First-principles data

PBE predicts that norsethite BaMgC2O6 in R-3c has a structural energy difference relative to the R-3m form of -5.56 meV/atom. r2SCAN+D4 predicts that MgCl2 in Pmma has a structural energy difference relative to the R-3m form of 154.9 meV/atom.